Calculated properties

crystal & symmetry & theory & result \\
\hline
SrNiSn2 & Cmcm & r²SCAN & 44 component of the elastic stiffness tensor in Voigt notation 40.0 GPa; 55 component of the elastic stiffness tensor in Voigt notation 31.9 GPa; 66 component of the elastic stiffness tensor in Voigt notation 28.9 GPa \\
Ca$_{2}$AlO$_{3}$F & P4/nmm, #129 & r²SCAN & 11 component of the elastic stiffness tensor in Voigt notation 226 GPa; 12 component of the elastic stiffness tensor in Voigt notation 114 GPa; 13 component of the elastic stiffness tensor in Voigt notation 78.6 GPa; 33 component of the elastic stiffness tensor in Voigt notation 222 GPa; 44 component of the elastic stiffness tensor in Voigt notation 60.0 GPa; 66 component of the elastic stiffness tensor in Voigt notation 122 GPa \\
Y$_{2}$FeSi$_{2}$ & C2/m, #12 & r²SCAN & 11 component of the elastic stiffness tensor in Voigt notation 161 GPa; 12 component of the elastic stiffness tensor in Voigt notation 59.4 GPa; 13 component of the elastic stiffness tensor in Voigt notation 39.7 GPa; 22 component of the elastic stiffness tensor in Voigt notation 187 GPa; 23 component of the elastic stiffness tensor in Voigt notation 51.2 GPa; 33 component of the elastic stiffness tensor in Voigt notation 192 GPa \\
KSn$_{2}$Se$_{4}$ & Cm, #8 & r2SCAN+rVV10 & 11 component of the elastic stiffness tensor in Voigt notation 35.6 GPa; 12 component of the elastic stiffness tensor in Voigt notation 13.8 GPa; 13 component of the elastic stiffness tensor in Voigt notation 7.8 GPa; 22 component of the elastic stiffness tensor in Voigt notation 44.6 GPa; 23 component of the elastic stiffness tensor in Voigt notation 6.8 GPa; 33 component of the elastic stiffness tensor in Voigt notation 40.4 GPa \\
ScTiW2C3 & Cm & r²SCAN & 44 component of the elastic stiffness tensor in Voigt notation 149 GPa; 55 component of the elastic stiffness tensor in Voigt notation 123 GPa; 66 component of the elastic stiffness tensor in Voigt notation 174 GPa; 15 component of the elastic stiffness tensor in Voigt notation 61.6 GPa; 25 component of the elastic stiffness tensor in Voigt notation 11.6 GPa; 35 component of the elastic stiffness tensor in Voigt notation 76.1 GPa \\
BaRh$_{2}$Ga$_{2}$ & Fddd, #70 & r²SCAN & 44 component of the elastic stiffness tensor in Voigt notation 36.2 GPa; 55 component of the elastic stiffness tensor in Voigt notation 33.0 GPa; 66 component of the elastic stiffness tensor in Voigt notation 27.1 GPa \\
MgBi$_{2}$ & C2/m, #12 & r2SCAN+rVV10 & 44 component of the elastic stiffness tensor in Voigt notation 11.9 GPa; 55 component of the elastic stiffness tensor in Voigt notation 16.2 GPa; 66 component of the elastic stiffness tensor in Voigt notation 15.2 GPa; 15 component of the elastic stiffness tensor in Voigt notation -6.3 GPa; 25 component of the elastic stiffness tensor in Voigt notation -2.6 GPa; 35 component of the elastic stiffness tensor in Voigt notation 2.8 GPa \\
LaYNi10 & Pmmm & r²SCAN & 11 component of the elastic stiffness tensor in Voigt notation 300 GPa; 12 component of the elastic stiffness tensor in Voigt notation 99.9 GPa; 13 component of the elastic stiffness tensor in Voigt notation 100 GPa; 22 component of the elastic stiffness tensor in Voigt notation 234 GPa; 23 component of the elastic stiffness tensor in Voigt notation 117 GPa; 33 component of the elastic stiffness tensor in Voigt notation 231 GPa \\
SrSnSe$_{3}$ & Pnma, #62 & r2SCAN+rVV10 & 11 component of the elastic stiffness tensor in Voigt notation 71.3 GPa; 12 component of the elastic stiffness tensor in Voigt notation 38.9 GPa; 13 component of the elastic stiffness tensor in Voigt notation 41.0 GPa; 22 component of the elastic stiffness tensor in Voigt notation 101 GPa; 23 component of the elastic stiffness tensor in Voigt notation 29.7 GPa; 33 component of the elastic stiffness tensor in Voigt notation 82.1 GPa \\
Sr4InGa3 & Pmm2 & r²SCAN & 11 component of the elastic stiffness tensor in Voigt notation 62.3 GPa; 12 component of the elastic stiffness tensor in Voigt notation 22.7 GPa; 13 component of the elastic stiffness tensor in Voigt notation 20.1 GPa; 22 component of the elastic stiffness tensor in Voigt notation 44.0 GPa; 23 component of the elastic stiffness tensor in Voigt notation 22.5 GPa; 33 component of the elastic stiffness tensor in Voigt notation 43.9 GPa \\
C$_{16}$H$_{20}$N$_{10}$O$_{8}$Zn & P$\bar{1}$, #2 & r2SCAN+rVV10 & 45 component of the elastic stiffness tensor in Voigt notation -1.0 GPa; 46 component of the elastic stiffness tensor in Voigt notation -0.7 GPa; 56 component of the elastic stiffness tensor in Voigt notation -0.4 GPa \\
ScTi3S6 & P-1 & r²SCAN & 44 component of the elastic stiffness tensor in Voigt notation 45.3 GPa; 55 component of the elastic stiffness tensor in Voigt notation 44.0 GPa; 66 component of the elastic stiffness tensor in Voigt notation 54.1 GPa; 14 component of the elastic stiffness tensor in Voigt notation 4.0 GPa; 15 component of the elastic stiffness tensor in Voigt notation 2.0 GPa; 16 component of the elastic stiffness tensor in Voigt notation 0.0 GPa \\